Simulation summary

Na1 S3 Tl1 (Cm, #8)
functional: G0W0 with the Wannier-Mott model (from r2SCAN)
remark: estimated for the indirect exciton, with the direct one at 2.41 eV, and with the binding by the Wannier-Mott model
calculated optical band gap (G0W0-BSE): 2.21 eV

Ba8 O27 Sb10 (R3, #146)
functional: r2SCAN with the gap of HSE06, with independent particles
thin-film extinction coefficient (k) at λ = 248 nm: 0.76
film n at 248 nm: 2.34